crystal & symmetry & case & theory & result \\
\hline
Co3Ni5B4 & Amm2 & - & DFT-PBE & calculated band gap 0.00 eV \\
monoclinic Mg$_{4}$SnZnO$_{6}$ (magnesium tin zinc oxide) & #10 & at a pressure of 2 GPa & DFT-PBEsol & directionally averaged hole effective mass (harmonic mean) 1.585 m₀ \\